Crystal & Case & Functional & Remark & ΔE‡ [eV] & Backward barrier from the adsorbed products [eV] & E_a,overall incl. desorption (largest energy increase from any state to a later one) [eV] \\
\hline
a-SiO2 with 4.1 OH/nm² & reaction O-H* + O-Fe(iPr-amd)* → (O)2Fe* + HiPr-amd (later ligand exchange; following O-H* + Fe(iPr-amd)2 → O-Fe(iPr-amd)* + HiPr-amd; the grafted Fe is bonded to one O of the surface; iPr-amd = N,N'-diisopropylacetamidinato), lateral cell area of 1.45 nm² & RPBE//r²SCAN+rVV10 & r2SCAN+rVV10 missed its lab check on barriers; a lower path may exist; may be largely strain; one patch of a glass that a learned potential made & 0.27 & 0.61 & 0.65 \\